Formula & System & Theory & Remark & Result \\
\hline
surface reaction HCO* → CO* + H* over θ-CuAl2(101) (Al/Cu termination) & - & harmonic transition-state theory on optB88-vdW//rev-vdW-DF2 & the same calculation in rev-vdW-DF2 missed its lab check on barriers & log10 of the backward rate constant in s⁻¹ (300 °C, per site at unit coverages) 7.1 \\
surface step CpIr(cod)* + O* → CpIr(cyclo[CCH2CH2CHCHCH2CH2CH])* + OH* on the Ir(211) surface & cod: 1,5-cyclooctadiene & harmonic transition-state theory on optB88-vdW//rev-vdW-DF2 & the same calculation in rev-vdW-DF2 missed its lab check on barriers; the barrier may be far too high, as the path may not begin at the reactant's lowest pose & log10 of the backward rate constant in s⁻¹ (300 °C, per site at unit coverages) -15.9 \\
reaction Ru(C6H6)* + O* → Ru(cyclo[CCHCHCHCHCH])* + OH* on Ru(0001) & - & harmonic transition-state theory on RPBE//rev-vdW-DF2 & an adsorbate's ring lies on the surface, and has nearly left its metal & log10 of the backward rate constant in s⁻¹ (300 °C, per site at unit coverages) 7.3 \\
the reaction SiHC(CH3)(NCH3)2* → SiC(CH3)(NCH3)2* + H* on Ni/Si-terminated NiSi(010) (axes b < a < c) & - & harmonic transition-state theory on rev-vdW-DF2 & this method missed its lab check on barriers; the surface itself rearranges; a pose that displaces a surface atom is lower & log10 of the backward rate constant in s⁻¹ (300 °C, per site at unit coverages) 9.1 \\
MoOCl3(ads) → MoOCl2(ads) + Cl(ads) on Si-terminated Mo5Si3(110) & - & harmonic transition-state theory on RPBE//rev-vdW-DF2 & the barrier may be too low, as DFT didn't follow the whole path & log10 of the backward rate constant in s⁻¹ (300 °C, per site at unit coverages) 6.8; log10 of the reaction probability per collision from the gas (300 °C) 0.0 \\
surface reaction Al(CH3CH(CH2)CH3)(C5H5)(ad) → Al(CH3CH(CH2)CH3)(ad) + C5H5(ad) on Al-terminated NiAl (100) & - & harmonic transition-state theory on RPBE//rev-vdW-DF2 & no saddle, as the path falls straight to the products & log10 of the backward rate constant in s⁻¹ (300 °C, per site at unit coverages) 0.3 \\
elementary step Al(C2H5)3Cl* → Al(C2H5)2Cl* + C2H5* on RuAl(110) with mixed Al/Ru termination & - & harmonic transition-state theory on rev-vdW-DF2 & this method missed its lab check on barriers & log10 of the backward rate constant in s⁻¹ (300 °C, per site at unit coverages) -1.6 \\
the reaction H2O2* → 2 OH* on Rh(111) precovered with 1.3 hfac per nm² & 1.57 nm² cell, hfac: hexafluoroacetylacetonate & harmonic transition-state theory on rev-vdW-DF2 & this method missed its lab check on clean surfaces' barriers; the saddle is mainly another motion than the bond's breaking & log10 of the backward rate constant in s⁻¹ (300 °C, per site at unit coverages) -11.4 \\
the reaction Ni(PF3)2* → Ni(PF3)* + PF3* on Al-terminated Ni2Al3(10-11) & - & harmonic transition-state theory on rev-vdW-DF2 & this method missed its lab check on barriers; an adsorbate has partly split & log10 of the backward rate constant in s⁻¹ (300 °C, per site at unit coverages) -0.7 \\
SiH4(ads) → SiH3(ads) + H(ads) on MoSi2(112) (tetragonal, Si termination, F precoverage 16.9 nm⁻²) & 1.24 nm² of surface per periodic cell & harmonic transition-state theory on optB88-vdW//rev-vdW-DF2 & the same calculation in rev-vdW-DF2 missed its lab check on clean surfaces' barriers; the surface itself rearranges; the layer rearranges into a higher form than its reference, and a lower one may exist; the layer has a lower arrangement that the search missed; may include a further rebuilding of the surface & log10 of the backward rate constant in s⁻¹ (300 °C, per site at unit coverages) 3.5 \\
step in which adsorbed cyclo[CH(SiH2)CHCHCHCH] gives up H to the Si/Ti-terminated TiSi2(131) surface of the C54 phase (axes a < b < c), leaving cyclo[CH(SiH)CHCHCHCH]* & - & harmonic transition-state theory on rev-vdW-DF2 & this method missed its lab check on barriers & log10 of the backward rate constant in s⁻¹ (300 °C, per site at unit coverages) 7.4 \\
Al(CH3CH(CH2)CH3)(Cp)* decomposition to Al(Cp)* and CH3CH(CH2)CH3* on IrAl(110) (Al/Ir-terminated) & - & harmonic transition-state theory on rev-vdW-DF2 & this method missed its lab check on barriers; the barrier may be far too high, as the top wasn't joined to the reactant; no saddle, as the path falls straight to the products & log10 of the backward rate constant in s⁻¹ (300 °C, per site at unit coverages) 4.0 \\
the reaction Pt(CH3)(Cp)* → Pt(Cp)* + CH3* on Pt(111) & - & harmonic transition-state theory on optB88-vdW//rev-vdW-DF2 & the same calculation in rev-vdW-DF2 missed its lab check on barriers & log10 of the backward rate constant in s⁻¹ (300 °C, per site at unit coverages) 5.1 \\
reaction MoCp2Cl2* + BH2* → MoCp2Cl* + BH2Cl* on Mo(110) & - & harmonic transition-state theory on r2SCAN+rVV10//rev-vdW-DF2 & the same calculation in rev-vdW-DF2 missed its lab check on barriers; an adsorbate's ring lies on the surface, and has nearly left its metal; further bonds break past the saddle & log10 of the backward rate constant in s⁻¹ (300 °C, per site at unit coverages) -17.5 \\
SiCl2I2* dissociation into SiClI2* + Cl* on ScSi(010) (Sc/Si termination, c < a < b setting) & - & harmonic transition-state theory on r2SCAN+rVV10//rev-vdW-DF2 & the same calculation in rev-vdW-DF2 missed its lab check on barriers; a lower path, on which other bonds change too, may exist; it probably has a faster way to split; only an estimate, as no saddle converged; a reactant or product has no intact minimum & log10 of the backward rate constant in s⁻¹ (300 °C, per site at unit coverages) -24.0 \\